First-principles data

formula, theory, remark, log10 of the compensating charge per cm³
"WS2, doped with 10^20.65 cm⁻³ Nb, grown at 950 °C with anion share 0.6 and 10^−3.5 bar of hydrogen, annealed at 600 °C", r²SCAN, "hydrogen from H2 or its compound with the anion, whichever gives it the lower chemical potential; an upper limit", 12